Calculated properties

Calculations on the etch step (*N)2(*NH)SiCl + HF(g) + H2O(g) → (*N)2SiClF + *NH2 + H2O(g) (HF breaking the Si-N back bond (to *NH), with H2O as the proton's relay) on β-Si$_{3}$N$_{4}$(0001) with 6.0 × 10¹⁴ Cl/cm² and 6.0 × 10¹⁴ NH/cm² (1.50 nm² cell) with r2SCAN+rVV10 (remark: the path runs on past a lower adduct) yield a r(Si–F) (newly formed bond, product) of 1.64 Å and a r(N–H) (newly formed bond, product) of 1.01 Å. Calculations on the etch step (*NH)2(*O)Si(OH) + HF(g) + H2O(g) → (*NH)2SiF(OH) + *OH + H2O(g) (HF breaking the Si-O back bond, with H2O as the proton's relay) on amorphous Si$_{2}$N$_{2}$O with surface concentrations [NH$_{2}$] = 1.7 nm⁻², [OH] = 3.4 nm⁻² and [NH] = 3.4 nm⁻² (at the Si that starts bonded to O at 1.62, O at 1.66, N at 1.70 and N at 1.73 Å, whose 1.66 Å bond breaks, 1.18 nm² cell) with r2SCAN+rVV10 (remark: its edge-sharing tetrahedra may be unusually reactive; one patch of a glass that a learned potential made; one site of one small amorphous model; the surface is metastable, as it has a lower form) yield a r(Si–F) (newly formed bond, product) of 1.59 Å and a r(O–H) (newly formed bond, product) of 0.99 Å.